Computed values

- interstitial C near the interface of nitrided SiO₂ on 4H-SiC(112̄0), depth 0.9 Å in amorphous SiO₂ measured from interface 2, 1 N bonds in the +2 charge state, 1 H + 1 O + 2 Si bonds in the -2 charge state: TASK (remark: one site in one model; one charge is only metastable; includes a wider rearrangement of the stack; the defect moves or rebonds away from this site; the same calculation in HSE06 missed its lab check) transition level above valence band of 4H-SiC (-1/-2) 3.23 eV